compound, case, functional, remark, 0 K thermochemical limit for the reaction [eV]
"e + NiClBr → Br + NiCl+ + 2e (dissociative ionization, gas phase)", -, CCSD(T)//ωB97X-D3(BJ), not checked against measurements, 12.52
gas-phase ion-pair formation e⁻ + nHexNH2 → NH2CH2CH2CH2CH2⁺ (rearranged) + C2H5⁻ + e⁻, parent molecule: hexylamine, r2SCAN-D4//ωB97X-D3(BJ), not checked against measurements, 9.02